First-principles data

Ru2NiAl3 (P4/mmm) (-1.6% uniaxial strain along [001]) was studied in MACE-MPA-0 (machine-learned potential), where its volume equals 13.0 Å³ per atom.